Computed values

DFT-r2SCAN gives monoclinic InRb2SbTe4 in P2/m (at the lattice parameters of Rb2YSbTe4) (remark: doubtful) an average ε∞ of 9.412 and an orientationally averaged refractive index in the long-wavelength limit of 3.068. DFT-HSE06 predicts that Ti2CuAg3 in P-6m2 (-0.75% biaxial strain in the (11-20) plane) has an average volume per atom of 16 Å3/atom. DFT-HSE06 gives TaIrCu in Cmcm a θD from elastic constants of 333.9 K. r²SCAN+SOC predicts that orthorhombic intermetallic W2PtAg in Amm2 has a heat of formation of 0.4 eV per atom. DFT-r2SCAN predicts that tetragonal intermetallic Nb7Cu in P4/mmm (at the lattice parameters of Nb7Au) has a mean nearest-neighbor separation of 2.854 angstrom and a mean bond length between the Cu site and its 14 nearest neighbours of 3.043 angstrom. DFT-PBEsol gives TaNb4CN4 in P3m1 a second-order elastic constant C33 of 816.7 GPa, a second-order elastic constant C44 of 198.9 GPa, a polycrystalline Poisson's ratio ν (Hill average) of 0.241, a polycrystalline longitudinal sound velocity of 7.961 km s⁻¹, a transverse sound velocity vt of the polycrystalline aggregate of 4.653 km s⁻¹ and a θD from elastic constants of 695.9 K. PBEsol+D3(BJ) predicts that trigonal ordered BeHg0.5Zn0.5Se2 in P3m1 has an orientationally averaged effective hole mass (harmonic average) of 0.242 m_0. DFT-HSE06 gives orthorhombic InBiO4 (indium bismuth oxide) in Cmmm a calculated minimum direct energy gap of 0.669 eV.